DFT results

Formula	Symmetry	System	Functional	Remark	Result
hydrogen-terminated silicon (100)-(2×1) with one hydrogen atom at each end of every dimer	-	band of the antisymmetric deformation of CH3 bonded to C (2 modes per cell) at the reacting site after the step Si-H* + Hf(NEtMe)4 → Si-NEtMe* + HfH(NEtMe)3, computational cell 1.2 nm² in area	GGA-PBEsol	the product may have lower forms	harmonic wavenumber (intensity-weighted mean) 1415 cm-1
alpha-quartz SiO2	P3221	B on Si's site next to N on O's site, charge +1, C1 symmetry, local vibrational mode: the 2nd highest of 3	PBEsol at r²SCAN's lattice	its lab check passed, but had no case like this; may lie within the host's longitudinal optical band	harmonic wavenumber 1275 cm-1